{"compound": "HfTi2AlC2", "space_group": "P63/mmc", "method": "r2SCAN meta-GGA", "energy of formation [eV per atom]": -0.88}
{"compound": "BeTe", "space_group": "F-43m", "system": "face: (1 0 0)", "method": "r2SCAN+rVV10", "share of the equilibrium shape on {100} [%]": 0.0}
{"compound": "GeSi6N4", "space_group": "P21", "method": "r2SCAN meta-GGA", "net moment [μB per atom]": 0.00}
{"compound": "tetragonal Ba10S20TiZr4", "space_group": "I4/m", "method": "vdW-DF3-opt2", "energy of formation [eV per atom]": -2.03}
{"compound": "triclinic As16Ba15EuSr8", "space_group": "P1", "system": "(01-1)-oriented surface", "method": "r2SCAN meta-GGA", "surface energy [J/m²]": 0.49}
{"compound": "orthorhombic Ni3Sb2Se", "space_group": "Cmcm", "method": "r2SCAN+rVV10", "shear modulus [GPa]": 50, "Young's modulus [GPa]": 133}
{"compound": "cubic Bi2O7Ti2", "space_group": "Fd-3m", "measured": "band gap 3.0 eV", "method": "r2SCAN+U", "theoretical band gap [eV]": 3.14}
{"compound": "α-MoNiO4", "method": "r2SCAN+rVV10", "shear modulus [GPa]": 55, "Young's modulus [GPa]": 147}
{"compound": "trigonal O6Pb2Po", "space_group": "P-31m", "system": "(10-11)-oriented surface", "method": "r2SCAN meta-GGA", "ionization potential [eV]": 6.72}
{"compound": "cubic CuMg12Te16Zn3", "space_group": "I-43m", "method": "r2SCAN+rVV10", "energy of formation [eV per atom]": -0.83}
{"compound": "CsGa3Zr3Te3", "space_group": "Immm", "method": "r2SCAN+rVV10", "density [g/cm³]": 6.09, "energy above competing phases [meV/atom]": 110, "cohesive energy [eV/atom]": 4.38, "states at Fermi level [per eV per atom]": 0.33}
{"compound": "monoclinic F16GeMoO2Si2Te3", "space_group": "C2", "method": "r2SCAN+D4", "net moment [μB per atom]": 0.00}